scacchite (MnCl2) (R-3m) by r2SCAN+U (remark: the magnetic order is undecided) -> magnetic moment per atom 1.67 μB per atom
hexagonal ZnNiSm (P-62m, hexagonal) by GGA-PBE (remark: 4f moments left out) -> magnetic moment per atom 0.00 μB per atom
tetragonal Be2BaSi2 (I4/mmm, tetragonal) by GGA-PBE -> magnetic moment per atom 0.00 μB per atom
RhO2H (Pnnm) by r2SCAN+D4 -> magnetic moment per atom 0.00 μB per atom
trigonal LaNa3Br6 (P-31c, trigonal) by r2SCAN+rVV10 -> magnetic moment per atom 0.00 μB per atom
LiSnBO3 (P-1) by r²SCAN -> magnetic moment per atom 0.00 μB per atom
monoclinic Al2BaSiS6 (Cc, monoclinic) by r2SCAN+rVV10 -> magnetic moment per atom 0.00 μB per atom
orthorhombic ZnTl2Br4 (Ibam, orthorhombic) by r2SCAN+rVV10 -> magnetic moment per atom 0.00 μB per atom